Crystal	Symmetry	Theory	Remark	CBM effective mass [mₑ]
monoclinic AlGaP2	Cm, no. 8	r²SCAN	doubtful	0.27
cubic ScGaAl6N8	F-43m, no. 216	AM05	-	0.51
monoclinic CdMg3O4	Pm, no. 6	PBEsol	-	0.29
monoclinic Mg2Cd2HgSSe4	Pm, no. 6	PBEsol	-	0.08